Computed values

formula  symmetry  case  method  calculated energy gap [eV]
Hf2TiSnS4Se4  C2/m  -  SOGGA  0.00
PbMn2I6  C2/m  2D form, 1 layer  HSE06+D3  3.66